Computed values

formula & method & remark & formation energy (against CH4(g) and H2(g)) [eV] \\
\hline
cyclo-C(CH$_{2}$CH$_{3}$)CH$_{2}$CH$_{2}$CH$_{2}$CH$_{2}$CH$_{2}$ adsorbed on Ru(10$\bar{1}$1) & r2SCAN+rVV10//rev-vdW-DF2 & the same calculation in rev-vdW-DF2 missed its lab check & 5.19 \\